| formula | system | theory | remark | result |
|---|---|---|---|---|
| pristine GaN(10-10) | ordered monolayer of the carboxylic acid C9H18O2 (R-COOH → RCOO* + H*, R = octyl, H* on a surface anion), 2.43 molecules/nm², 2 per cell | BEEF-vdW on rev-vdW-DF2 geometries | not checked against measurements | ΔE_rxn per molecule (vs uncoated surface + gas, negative if favourable) -3.63 eV |
| bare tetragonal SrTiO3(001), SrO-ended | ordered monolayer of the carboxylic acid C13H26O2 (R-COOH → RCOO* + H*, R = dodecyl, H* on a surface anion), 4.95 molecules/nm², 3 per cell | optB88-vdW on rev-vdW-DF2 geometries | not checked against measurements; includes a rearrangement of the surface | ΔE_rxn per molecule (vs uncoated surface + gas, negative if favourable) -3.48 eV |
| clean iridium (111) surface | ordered monolayer of the thiol C10H5F17S (R-SH → RS* + ½ H2, R = 1H,1H,2H,2H-perfluorodecyl), 2.62 molecules/nm², 1 per cell | rev-vdW-DF2 | not checked against measurements; a thicker slab probably binds a little more strongly | ΔE_rxn per molecule (vs uncoated surface + gas, negative if favourable) -2.47 eV; ΔE_rxn per unit area (vs uncoated surface + gas, negative if exothermic) -6.5 eV/nm² |
| bare (001)-oriented monoclinic ZrO2 surface | ordered monolayer of the phosphonic acid C8H19O3P (R-PO(OH)2 → RPO3H* + H*, R = octyl, H* on a surface anion), 3.73 molecules/nm², 1 per cell | rev-vdW-DF2 | not checked against measurements; the surface may rebuild to a lower form | ΔE_rxn per molecule (vs uncoated surface + gas, negative if favourable) -3.82 eV; ΔE_rxn per unit area (vs uncoated surface + gas, negative if exothermic) -14.2 eV/nm² |
| uncoated rutile-phase TiO2(110) | ordered monolayer of the phosphonic acid C7H9O3P (R-PO(OH)2 → RPO3H* + H*, R = benzyl, H* on a surface anion), 3.49 molecules/nm², 2 per cell | optB88-vdW on rev-vdW-DF2 geometries | not checked against measurements; sensitive to the slab's thickness; protons moved, so the layer isn't quite the equation's product | ΔE_rxn per molecule (vs uncoated surface + gas, negative if favourable) -2.96 eV |
| pristine NiAl(110) | ordered monolayer of the amine C10H6F17N (R-NH2 → RNH2*, R = 1H,1H,2H,2H-perfluorodecyl), 3.46 molecules/nm², 2 per cell | rev-vdW-DF2 | not checked against measurements | ΔE_rxn per molecule (vs uncoated surface + gas, negative if favourable) -1.51 eV; ΔE_rxn per unit area (vs uncoated surface + gas, negative if exothermic) -5.2 eV/nm²; substrate work function before coating 4.92 eV |
| clean niobium (110) surface | ordered monolayer of the phosphonic acid C8H19O3P (R-PO(OH)2 → RPO3H* + ½ H2, R = octyl), 5.21 molecules/nm², 2 per cell | rev-vdW-DF2 | not checked against measurements | ΔE_rxn per molecule (vs uncoated surface + gas, negative if favourable) -3.54 eV; ΔE_rxn per unit area (vs uncoated surface + gas, negative if exothermic) -18.4 eV/nm²; substrate work function before coating 4.68 eV |
| pristine RuAl(110) | ordered monolayer of the thiol C8H18S (R-SH → RS* + ½ H2, R = octyl), 3.19 molecules/nm², 2 per cell | optB88-vdW on rev-vdW-DF2 geometries | not checked against measurements; r2SCAN+rVV10's magnetism here may be an artefact | ΔE_rxn per molecule (vs uncoated surface + gas, negative if favourable) -2.91 eV |
| hydroxylated rutile SnO2(110), with 4.7 terminal OH and 4.7 bridging OH per nm² | ordered monolayer of the aminosilane C14H16F17NSi (O-H* + R-SiMe2(NMe2) → O-SiMe2R* + HNMe2, R = 1H,1H,2H,2H-perfluorodecyl), 3.11 molecules/nm², 2 per cell | rev-vdW-DF2 | not checked against measurements; sensitive to the slab's thickness | ΔE_rxn per molecule (vs uncoated surface + gas, negative if favourable) -0.82 eV; ΔE_rxn per unit area (vs uncoated surface + gas, negative if exothermic) -2.6 eV/nm² |
| clean nickel (111) surface | ordered monolayer of the phosphonic acid C12H24F3O3P (R-PO(OH)2 → RPO3H* + ½ H2, R = 12,12,12-trifluorododecyl), 3.85 molecules/nm², 1 per cell | r2SCAN+rVV10 on rev-vdW-DF2 geometries | not checked against measurements | ΔE_rxn per molecule (vs uncoated surface + gas, negative if favourable) -2.80 eV; substrate work function before coating 5.00 eV |
| bare α-Al2O3(1-102) slab | ordered monolayer of the amine C18H39N (R-NH2 → RNH2*, R = octadecyl), 2.74 molecules/nm², 2 per cell | optB88-vdW on rev-vdW-DF2 geometries | not checked against measurements | ΔE_rxn per molecule (vs uncoated surface + gas, negative if favourable) -3.77 eV |
| clean platinum (111) surface | ordered monolayer of the phosphonic acid C12H11O3P (R-PO(OH)2 → RPO3H* + ½ H2, R = biphenyl-4-yl), 5 molecules/nm², 2 per cell | optB88-vdW on rev-vdW-DF2 geometries | not checked against measurements; includes a rearrangement of the surface | ΔE_rxn per molecule (vs uncoated surface + gas, negative if favourable) -1.82 eV |
| bare Al(111) | ordered monolayer of the carboxylic acid C5H10O2 (R-COOH → RCOO* + ½ H2, R = butyl), 3.63 molecules per nm², 1 per cell | rev-vdW-DF2 | not checked against measurements; a thicker slab binds a little more weakly | ΔE_rxn per molecule (vs uncoated surface + gas, negative if favourable) -2.08 eV; ΔE_rxn per unit area (vs uncoated surface + gas, negative if exothermic) -7.6 eV/nm² |
| clean copper (100) surface | ordered monolayer of the carboxylic acid C8H8O2 (R-COOH → RCOO* + ½ H2, R = benzyl), 5.26 molecules/nm², 2 per cell | r2SCAN+rVV10 on rev-vdW-DF2 geometries | not checked against measurements | ΔE_rxn per molecule (vs uncoated surface + gas, negative if favourable) -1.47 eV; substrate work function before coating 4.66 eV |